First-principles data

We ran r2SCAN + SOC on Br₆Fr₂InK (Fm3̄m) and found that its valence split off energy is 0.29 eV.